MoSnTe4 (Pmmn) by rVV10 (remark: without LO-TO splitting) => highest zone-center phonon 202 cm-1
IrZrP (P-62m) by PET-MAD-S 1.6 (machine-learned potential) (remark: without LO-TO splitting) => highest zone-center phonon 359 cm-1
SnZn6O8 (Fm-3m) by SevenNet-l3i5 (machine-learned potential) (remark: without LO-TO splitting) => highest zone-center phonon 543 cm-1
CaLaRu2Sn2 (P4mm), +3% biaxial strain in the (001) plane by PBEsol (remark: without LO-TO splitting) => highest zone-center phonon 197 cm-1